Within r2SCAN+rVV10, orthorhombic AlGaN2 (010) [wurtzite (10-10)] with a cubic TaN (100) overlayer (remark: this method failed a lab check: work of separation) is found to have an ideal work of separation (W_sep) of 2.40 J/m^2. rhombohedral Bi2Te3 (0001) with an orthorhombic AlGaN2 (100) [wurtzite (11-20)] overlayer was studied in r2SCAN+rVV10, where its ideal work of separation (W_sep) equals 0.45 J/m^2, its shortest film–substrate distance equals 2.87 Å and its interfacial dipole energy equals 0.51 eV. ZnSe/GaAs0.9375Sb0.0625 on GaAs(110) was studied in HSE06 + SOC, where its valence band discontinuity ΔEv (positive if higher in ZnSe) equals -1.075 eV, its calculated band gap of ZnSe equals 2.318 eV and its calculated band gap of GaAs0.9375Sb0.0625 equals 1.146 eV. the ScIn3/Cd2SeTe (001) metal-semiconductor junction was studied in r2SCAN with HSE06 band edges (remark: this method failed its lab check), where its n-SBH equals -0.47 eV and its p-SBH equals 1.57 eV.